First-principles data

Q: What does r²SCAN+rVV10 give for F2 on Ge(100)(2×1) with a single OH and a single H on each dimer, the OH groups aligned on one side of the row (coverage 0.78 per nm², reacted: split into 2 × F (on Ge), 1 F-F bond opened)?
A: The shortest bond from adsorbate F to surface Ge is 1.75 Å.